Calculated properties

Ge2S2SeSn2Te [#1]
functional: DFT-r2SCAN
hole mass (harmonic mean over directions): 0.500 m_e

AsNb2P3Ta2 [#5], ε_[100] = -1%, uniaxial
functional: DFT-PBE
energy relative to the unstrained cell: 1.975 meV/atom
uniaxial stress, positive in tension: -3.765 GPa

WMoSe4, sheet, +1.5% uniaxial strain in its plane, at right angles to a shortest lattice vector
functional: PET-MAD-S 1.6 (machine-learned potential)
remark: without LO-TO splitting
highest zone-center phonon frequency: 338 cm-1

aluminum antimonide (AlSb), biaxial ε∥ = +1%, (001) plane
functional: SCAN
hole mass (harmonic mean over directions): 0.181 m_e
energy relative to the unstrained cell: 1.578 meV/atom
mean in-plane stress, positive in tension: 0.856 GPa
expt.: unstrained AlSb (F-43m): hole mass = 0.4 m_e (mean value)

CGeSiSn [#8], P = 10 GPa
functional: DFT (LDA)
density of states within about 0.2 eV of the Fermi level: 0.317 states/eV per atom

C5Si3Ti2 [#156], P = 10 GPa
functional: DFT-PBEsol
remark: doubtful
static dielectric constant: 17.9

titanium tin tantalum sulfide (TiSnTaS6), 2D slab, ε_biax = +3.6% in plane
functional: DFT-PBEsol
density of states within about 0.2 eV of the Fermi level: 0.204 states/eV per atom
energy relative to the unstrained cell: 22.89 meV/atom
mean in-plane stress, positive in tension: 2.701 N/m

barium zirconium titanium oxide (Ba2ZrTiO6) [#123], P = 8 GPa
functional: DFT-PBE
volume: 13.6 Å³/atom

FeCr2O4 [Fd-3m], -2% biaxial strain in the (001) plane
functional: DFT-PBEsol
remark: doubtful
density of states within about 0.4 eV of the Fermi level: 0.455 states/eV per atom
spin polarisation near the Fermi level: 83.14 %

intermetallic BaLi2 [#191]
functional: PBE+D3
volume: 37.8 Å³/atom

tungsten molybdenum sulfide (WMo2S6), 2D slab, ε_biax = +2.4% in plane
functional: TPSS
ionization energy: 5.76 eV

calcite-type BO3V [#167], biaxial ε∥ = -2.4%, (0001) plane
functional: DFT-PBEsol
strain normal to the (0001) plane: 2.836 %

O6PbSnSrTi [#25], biaxial ε∥ = +1.5%, (001) plane
functional: DFT (LDA)
hole mass (harmonic mean over directions): 0.706 m_e
energy relative to the unstrained cell: 5.568 meV/atom
mean in-plane stress, positive in tension: 4.670 GPa

Si2CO6 [C2]
functional: DFT-PBEsol
computed smallest direct gap: 6.290 eV

ScSnGeSbSe5 [P3m1]
functional: rVV10
mean electron effective mass: 0.55 m_e

cesium tungsten chloride (CsW3Cl9) [#147], biaxial ε∥ = +0.8%, (0001) plane
functional: DFT-r2SCAN
strain normal to the (0001) plane: -0.571 %